formula  space group  method  result
rhombohedral V<sub>2</sub>Mo<sub>3</sub>  R-3m  DFT-PBEsol  elastic modulus C<sub>33</sub> 338.5 GPa; elastic modulus C<sub>44</sub> 120.7 GPa; Poisson's ratio (Voigt–Reuss–Hill average) 0.328; longitudinal wave speed c<sub>L</sub> in a polycrystal 6.466 km s⁻¹; transverse acoustic velocity v<sub>T</sub> in polycrystalline form 3.272 km s⁻¹; Debye temperature from elastic wave velocities 449.8 K
tetragonal CuZr<sub>2</sub>Sb<sub>3</sub>  P-4m2  DFT-r2SCAN  elastic modulus C<sub>33</sub> 165.2 GPa; elastic modulus C<sub>44</sub> 36.81 GPa; Poisson's ratio (Voigt–Reuss–Hill average) 0.292; longitudinal wave speed c<sub>L</sub> in a polycrystal 4.570 km s⁻¹; transverse acoustic velocity v<sub>T</sub> in polycrystalline form 2.478 km s⁻¹; Debye temperature from elastic wave velocities 292.9 K
Ti3VAl2C2  P3m1  DFT-HSE06  elastic modulus C<sub>33</sub> 315.0 GPa; elastic modulus C<sub>44</sub> 130.9 GPa; Poisson's ratio (Voigt–Reuss–Hill average) 0.186; longitudinal wave speed c<sub>L</sub> in a polycrystal 8.905 km s⁻¹; transverse acoustic velocity v<sub>T</sub> in polycrystalline form 5.529 km s⁻¹; Debye temperature from elastic wave velocities 770.0 K
tetragonal Fr<sub>2</sub>K<sub>2</sub>OCl<sub>2</sub>  I4/mmm  DFT-PBEsol  elastic modulus C<sub>33</sub> 22.25 GPa; elastic modulus C<sub>44</sub> 1.71 GPa; Poisson's ratio (Voigt–Reuss–Hill average) 0.324
tetragonal Ti<sub>3</sub>Fe<sub>2</sub>Zn  P4/mmm  HSEsol  elastic modulus C<sub>33</sub> 280.0 GPa; elastic modulus C<sub>44</sub> 124.8 GPa; Poisson's ratio (Voigt–Reuss–Hill average) 0.241; longitudinal wave speed c<sub>L</sub> in a polycrystal 7.149 km s⁻¹; transverse acoustic velocity v<sub>T</sub> in polycrystalline form 4.176 km s⁻¹; Debye temperature from elastic wave velocities 585.1 K
hexagonal SrCaNI  P-6m2  DFT-PBEsol  elastic modulus C<sub>33</sub> 92.69 GPa; elastic modulus C<sub>44</sub> 27.32 GPa; Poisson's ratio (Voigt–Reuss–Hill average) 0.249; longitudinal wave speed c<sub>L</sub> in a polycrystal 4.458 km s⁻¹; transverse acoustic velocity v<sub>T</sub> in polycrystalline form 2.579 km s⁻¹; Debye temperature from elastic wave velocities 295.2 K
trigonal Y<sub>3</sub>SbBi<sub>2</sub>  P-3m1  DFT-HSE06  elastic modulus C<sub>33</sub> 93.77 GPa; elastic modulus C<sub>44</sub> 49.60 GPa; Poisson's ratio (Voigt–Reuss–Hill average) 0.246; longitudinal wave speed c<sub>L</sub> in a polycrystal 3.869 km s⁻¹; transverse acoustic velocity v<sub>T</sub> in polycrystalline form 2.245 km s⁻¹; Debye temperature from elastic wave velocities 236.7 K
tetragonal ZrNi<sub>5</sub>As  P4/mmm  DFT-PBEsol  elastic modulus C<sub>33</sub> 234.6 GPa; elastic modulus C<sub>44</sub> 60.72 GPa; Poisson's ratio (Voigt–Reuss–Hill average) 0.364; longitudinal wave speed c<sub>L</sub> in a polycrystal 5.471 km s⁻¹; transverse acoustic velocity v<sub>T</sub> in polycrystalline form 2.532 km s⁻¹; Debye temperature from elastic wave velocities 362.4 K
tetragonal La<sub>3</sub>O<sub>4</sub>Br  P4/mmm  DFT-PBEsol  elastic modulus C<sub>33</sub> 68.13 GPa; elastic modulus C<sub>44</sub> 2.57 GPa; Poisson's ratio (Voigt–Reuss–Hill average) 0.351
hexagonal Ta<sub>2</sub>CdC  P6<sub>3</sub>/mmc  DFT-PBEsol  elastic modulus C<sub>33</sub> 281.4 GPa; elastic modulus C<sub>44</sub> 102.7 GPa; Poisson's ratio (Voigt–Reuss–Hill average) 0.269; longitudinal wave speed c<sub>L</sub> in a polycrystal 4.884 km s⁻¹; transverse acoustic velocity v<sub>T</sub> in polycrystalline form 2.746 km s⁻¹; Debye temperature from elastic wave velocities 367.4 K
ScZrTi2Sb2  I4mm  DFT-HSE06  elastic modulus C<sub>33</sub> 201.6 GPa; elastic modulus C<sub>44</sub> 65.37 GPa; Poisson's ratio (Voigt–Reuss–Hill average) 0.273; longitudinal wave speed c<sub>L</sub> in a polycrystal 5.510 km s⁻¹; transverse acoustic velocity v<sub>T</sub> in polycrystalline form 3.081 km s⁻¹; Debye temperature from elastic wave velocities 373.2 K
rhombohedral Ta<sub>3</sub>Mo<sub>2</sub>  R-3m  DFT-PBEsol  elastic modulus C<sub>33</sub> 319.5 GPa; elastic modulus C<sub>44</sub> 115.1 GPa; Poisson's ratio (Voigt–Reuss–Hill average) 0.334; longitudinal wave speed c<sub>L</sub> in a polycrystal 4.922 km s⁻¹; transverse acoustic velocity v<sub>T</sub> in polycrystalline form 2.459 km s⁻¹; Debye temperature from elastic wave velocities 322.1 K
rhombohedral VMo<sub>6</sub>  R-3m  DFT-PBEsol  elastic modulus C<sub>33</sub> 407.2 GPa; elastic modulus C<sub>44</sub> 142.7 GPa; Poisson's ratio (Voigt–Reuss–Hill average) 0.302; longitudinal wave speed c<sub>L</sub> in a polycrystal 6.627 km s⁻¹; transverse acoustic velocity v<sub>T</sub> in polycrystalline form 3.530 km s⁻¹; Debye temperature from elastic wave velocities 476.4 K
trigonal CsCaLaCl<sub>6</sub>  P312  DFT-PBEsol  elastic modulus C<sub>33</sub> 9.97 GPa; elastic modulus C<sub>44</sub> 5.20 GPa; Poisson's ratio (Voigt–Reuss–Hill average) 0.333; longitudinal wave speed c<sub>L</sub> in a polycrystal 2.585 km s⁻¹; transverse acoustic velocity v<sub>T</sub> in polycrystalline form 1.292 km s⁻¹; Debye temperature from elastic wave velocities 129.4 K
hexagonal Mg<sub>3</sub>PtAl<sub>3</sub>Ge<sub>2</sub>  P-62m  DFT-HSE06  elastic modulus C<sub>33</sub> 146.0 GPa; elastic modulus C<sub>44</sub> 49.70 GPa; Poisson's ratio (Voigt–Reuss–Hill average) 0.260; longitudinal wave speed c<sub>L</sub> in a polycrystal 5.456 km s⁻¹; transverse acoustic velocity v<sub>T</sub> in polycrystalline form 3.109 km s⁻¹; Debye temperature from elastic wave velocities 395.8 K
tetragonal AgPd<sub>5</sub>Al<sub>4</sub>  P4/mmm  DFT-PBEsol  elastic modulus C<sub>33</sub> 190.9 GPa; elastic modulus C<sub>44</sub> 83.25 GPa; Poisson's ratio (Voigt–Reuss–Hill average) 0.355; longitudinal wave speed c<sub>L</sub> in a polycrystal 5.203 km s⁻¹; transverse acoustic velocity v<sub>T</sub> in polycrystalline form 2.464 km s⁻¹; Debye temperature from elastic wave velocities 339.5 K